## F-terminated Si(100)-(2×1) (one F per dimer atom), etch step (*Si)2(*SiF)CF + F2(g) → (*Si)2CF2 + *SiF2 (F2 breaking the C-Si dimer bond; C in place of the reacting Si atom), 1.18 nm² slab model
r2SCAN+rVV10 results
remark: its k-points omit Γ, so the gap may be too wide
vacuum-referenced highest occupied eigenvalue of the slab prior to the step: -6.77 eV
energy of the lowest unoccupied state of the initial slab, referenced to vacuum: -5.40 eV
slab HOMO energy vs. vacuum after reaction, with any gas-phase product removed: -6.80 eV
lowest unoccupied orbital energy ε_LUMO of the slab relative to E_vac (post-step, any volatile product removed): -5.36 eV

## germanium (space group Fd-3m) substitutionally doped with carbon to 8.1×10²⁰ atoms/cm³ (1.85 atomic percent), periodically doped with neutral impurities, r2SCAN cell parameters from before doping, excluding SOC, CB edge read at the L point
TASK on r2SCAN geometries results
remark: not checked against measurements; the doped cell is a semimetal
cell volume times rms matrix element of the dopant potential between conduction states separated by 0.64 Å⁻¹ and lying 0.25 eV from the band edge: 110 eV Å³

## dissociation of adsorbed CH₃CH into adsorbed CH₃ and CH on the Si-terminated Mo₃Si(110) surface
optB88-vdW//rev-vdW-DF2 results
remark: not checked against measurements
energy change of the surface reaction, each species adsorbed on its own: 0.00 eV

## AlN (aluminum nitride) (space group No. 186), N vacancy at the a-type threading edge dislocation, Burgers vector 1/3⟨11-20⟩, line along [0001], glide plane (1-100), core structure: 4 ring, one defect per 10.0 Å of line
HSE06 on r2SCAN geometries results
remark: not checked against measurements
stable q (core site, EF − EV = Eg/2): 1 e
most stable charge state in the bulk with the Fermi level at mid-gap: 1 e
charge transition level ε(+3/+2) at the dislocation core, relative to the bulk VBM: 1.28 eV
charge transition level ε(+2/+1) at the dislocation core, relative to the bulk VBM: 2.20 eV
charge transition level ε(+1/0) at the dislocation core, relative to the bulk VBM: 3.11 eV
charge transition level ε(0/-1) at the dislocation core, relative to the bulk VBM: 3.38 eV

## amorphous InGaZnO4, O atom (bonded to 3 In and 1 Zn at 1.94 to 2.20 Å), defect-free, quenched sample 5
DFT (r2SCAN) results
remark: such values missed their lab check; a learned potential made the glass
nuclear quadrupole coupling constant C_Q of ¹⁷O: -1.95 MHz
EFG asymmetry parameter η: 0.58

## MoN (molybdenum mononitride) (space group No. 62), Hᵢ migration
r2SCAN+rVV10 on rescaled r2SCAN geometries results
remark: not checked against measurements
classical (100) in-plane migration barrier (no ZPE): 0.64 eV
diffusion barrier in the (100) plane with r2SCAN zero-point correction: 0.67 eV

## CoAl (cobalt aluminide) (space group No. 221), fluorine trapped by the aluminum vacancy, F coordinated by 4 Al and 1 Co, one Co displaced from its lattice site onto the Al sublattice
DFT (r2SCAN) results
remark: not checked against measurements; run without spin, though r2SCAN would give the crystal moments; run without spin, though it lies lower with spin
Eb of interstitial F to the vacancy (no ZPE, Eb > 0 for attraction): 2.58 eV
Eb of interstitial F to the vacancy (with ZPE, Eb > 0 for attraction): 2.62 eV

## fluorine-on-oxygen substitutional defect in amorphous indium-gallium-zinc oxide (In:Ga:Zn molar ratio of 4:2:3), O site originally coordinated by Ga (1.80 Å), Zn (1.89 Å) and In (2.14 Å), EF at the CBM, referenced to ½F₂ and ½O₂
DD-PBE0 results
remark: a learned potential made the glass; not checked against measurements; one site in one model; the ion has left its site, so it's more like an interstitial near a neutral vacancy
charged-state formation energy (q = -1): 0.35 eV

## an isolated pair of neutral Mg and Nb atoms, lowest electronic state found, the interaction energy over the bare nuclei's repulsion
scalar-relativistic r2SCAN results
remark: not checked against measurements
Coulomb screening factor for atoms 1.8 Å apart: 0.00115
Coulomb screening factor for atoms 2 Å apart: 0.000514
Coulomb screening factor for atoms 2.2 Å apart: 0.000137
Coulomb screening factor for atoms 2.4 Å apart: -7.19e-05
Coulomb screening factor for atoms 2.6 Å apart: -0.000171

## N dangling bond bonded to two Si, close to the interface of Si₃N₄ on polar GaN faces, 1.8 Å into the amorphous Si3N4 from interface 2, the N face, (000-1), of GaN against Si3N4, total charge 0, reaction: N-H → bare N + H on a nearby anion
r2SCAN + transition-state theory with a kT/h prefactor results
remark: one path at one site in one model; not checked against measurements
log10(kf/s⁻¹) with zero-point energy correction at 125 °C: -0.3
log10(kf/s⁻¹) with zero-point energy correction at 400 °C: 5.4
log10 kr (s⁻¹, ZPE-corrected, T = 125 °C): 1.0
log10 kr (s⁻¹, ZPE-corrected, T = 400 °C): 6.1

## cleavage of the AsHCl–H bond in gas-phase AsH₂Cl
CCSD(T)//ωB97X-D3(BJ) results
remark: not checked against measurements
bond cleavage energy at 0 K: 2.95 eV

## a-GaZnO (Ga:Zn = 5:1), O atom (bonded to 2 Ga and 2 Zn; to 2 Ga and 1 Zn without the defect; 3.34 Å from the defect) at interstitial H (charge +1; as a hydroxyl; nearest metals Zn at 2.4 Å, Ga at 2.6 Å, Ga at 2.6 Å, Zn at 2.8 Å and Zn at 2.8 Å)
HSE06 on r2SCAN geometries results
remark: such values missed their lab check; a learned potential made the glass
nuclear quadrupole coupling constant C_Q of ¹⁷O: -2.01 MHz

## TiSi₂ (titanium disilicide) (space group No. 63), Co(Ti)
DFT (r2SCAN) results
remark: not checked against measurements
E_f − E_f,min for Co sites, Ti-rich limit bounded by zero native defect formation energy: 2.79 eV
E_f − E_f,min for Co sites, Si-rich limit bounded by zero native defect formation energy: 0.00 eV
formation energy above that of the most favorable Co site, for chemical potentials at the middle of their allowed range: 0.97 eV

## beta-Si₃N₄ (0001) surface bearing 6.0 NH₂ and 6.0 NH per nm², etch step (*N)2(*NH)SiF + CH2F2(g) → (*N)2SiF2 + *NH(CH2F) (CH2F2 breaking the Si-N back bond (to *NH)), A = 1.50 nm² per surface cell
ωB97M-V//r2SCAN+rVV10 results
remark: not checked against measurements; other bonds change too
E(product) − E(separated reactants): 1.84 eV
reaction energy ΔE = E(product) − E(separated reactants), most favorable site found: 1.93 eV

## Ga₂O₃ (amorphous), Ga atom (neighbours O at 1.80, 1.90 and 1.91 Å; H at 1.92 Å; nearest metal Ga at 2.77 Å; 1.62 Å from the defect) with the most spin in its sphere at an O vacancy holding one H (charge 0; as H on metal; the missing O was bonded to 4 Ga; nearest metals Ga at 1.6 Å, Ga at 2.0 Å, Ga at 2.2 Å, Ga at 2.2 Å and Ga at 3.3 Å)
HSE06 on r2SCAN geometries results
remark: a learned potential made the glass; it may ionize in a larger cell; this form is never the stable one in HSE06
spin-up minus spin-down s-electron count in the atomic PAW sphere: 0.103 electrons
spin-up minus spin-down p occupancy of the atom's PAW sphere: 0.090 electrons
d spin density integrated over the atom's PAW sphere: 0.009 electrons

## α-cristobalite SiO₂(101) with OSiMe3 and OH coverages of 2.4 and 2.4 nm⁻², C atom (in C5H2F6O2; bonded to 2 C and O) of reacted hexafluoroacetylacetone (enol) (turned into C6H5F6O2 (with CH3 from the slab, on Si)), θ = 0.61 nm⁻²
r2SCAN ΔSCF on r2SCAN+rVV10 geometries results
remark: its lab check passed, but had no case like this; one of several forms of this termination; other products may be lower
C 1s core-level binding energy (CLBE, from the surface's pre-adsorption vacuum level, aligned to one measured peak): 291.80 eV

## Mo (110), bare, reaction HfCpCl3 → C5H4Cl3Hf* + H* (by C-H scission; HfCpCl3 = trichloro(cyclopentadienyl)hafnium), 1.12 nm² periodic slab, gas held at 10 Pa
transition-state theory on rev-vdW-DF2//r2SCAN+rVV10 results
remark: this method missed its lab check on sticking probabilities; a lower path may exist; other bonds change too; the adsorbed molecule has a nearly broken bond; with estimated vibrations
Arrhenius activation energy referenced to the adsorbed state at 250 °C: 0.41 eV
common logarithm of the forward reaction rate coefficient (per second, from the adsorbed state) at 250 °C: 9.2

## dissociation of adsorbed CHCC into adsorbed CH and C2 on the Si-terminated NbSi₂(101̄2) surface
rev-vdW-DF2 results
remark: this method missed its lab check; the surface itself rearranges
energy barrier for the surface reaction from the adsorbed initial state: 1.38 eV

## ferroelectric HfO₂ (space group Pca2_1) with yttrium on 12.5% of the cation sites filling contiguous a-normal cation layers in succession and compensated by vacancies on 3.12% of the oxygen sites, Hf₂₈Y₄O₆₂ cell at zero stress, most favorable ferroelectric switching path found without constraints in 32 formula units
DFT (r2SCAN) results
remark: not checked against measurements
ΔEsw (switching barrier): 43.9 meV per formula unit

## gaseous AlC12H27O3 in the saturated vapor over solid Al2(OtBu)6, molecular crystal, space group P-1, 1 formula unit per primitive cell, hypothetical packing copied from the In analogue, an ordered model of a disordered crystal
r2SCAN+rVV10//rev-vdW-DF2 results
remark: the same calculation in rev-vdW-DF2 missed its lab check on differences between like compounds; melting and decomposition are ignored
molar fraction at a saturation vapour pressure of 1 Torr: 2.6e-10

## a-GaZnO (Ga:Zn = 1:5), Zn atom (neighbours O at 1.83, 1.91 and 2.09 Å; nearest metal Ga at 2.79 Å; 1.91 Å from the defect) at an O vacancy (charge +1; the missing O was bonded to 1 Ga and 3 Zn; nearest metals Ga at 1.7 Å, Zn at 1.9 Å, Zn at 2.5 Å, Zn at 2.7 Å and Ga at 3.2 Å)
LAK on r2SCAN geometries results
remark: a learned potential made the glass; this form is never the stable one in HSE06
spin-up minus spin-down s-electron count in the atomic PAW sphere: 0.005 electrons
spin-up minus spin-down p occupancy of the atom's PAW sphere: 0.024 electrons
d spin density integrated over the atom's PAW sphere: 0.023 electrons

## T-phase (P42/nmc) HfO₂ (112) film with 8 layers of metal ions and vacuum on both sides, Miller indices referred to a 3.6 × 3.6 × 5.2 Å cell, 1 H₂O adsorbed per 36 Å² surface cell on each side
r2SCAN+rVV10 results
remark: not checked against measurements; it may have no barrier to the lower form; sensitive to the arrangement of H; only metastable
average nearest-neighbour bond length in cation plane 7 starting from the higher-vacuum-level face: 2.101 angstrom
average nearest-neighbour bond length in cation plane 8 starting from the higher-vacuum-level face: 2.075 angstrom

## Ru (0001), bare, reaction HfCp(NMe2)3 → C11H22HfN3* + H* (by C-H scission; HfCp(NMe2)3 = (cyclopentadienyl)tris(dimethylamido)hafnium) at a full inhibitor layer of butanethiol (bound by BuSH → C4H9S* + ½ H2; 5.7 per nm²), less one molecule per cell,, slab cell with a surface area of 1.57 nm²
optB88-vdW//r2SCAN+rVV10 results
remark: not checked against measurements; a higher saddle may lie on the way; an unconfirmed saddle
ΔETS (vs. separated reactants): 1.59 eV
ETS − EIS, with the adsorbed state as initial state (IS): 2.51 eV
shift of the transition-state energy by the inhibitor, inhibited less uninhibited surface, each at its best site: 3.76 eV

## H₂O₂-induced Ge–Ge bond oxidation in a GeH₂(GeH₃)-GeH₃ cluster modeling elemental Ge under aqueous conditions, concerted oxidation with 3 additional explicit waters, etchant concentration 1 mol L⁻¹
LC-ωPBE-D3(BJ)/SMD//B3LYP-D4 results
remark: this method missed its lab check
Gibbs free energy of association of the separated reactants into the reactant complex at 25 °C: 26.4 kJ/mol
Gibbs energy of the transition state relative to the separated reactants (2 Ge-O bonds form, Ge-Ge breaks, O-O breaks and 4 H transfers, 25 °C): 209.2 kJ/mol
product-complex free energy at 25 °C, referenced to the free reactants: -324.6 kJ/mol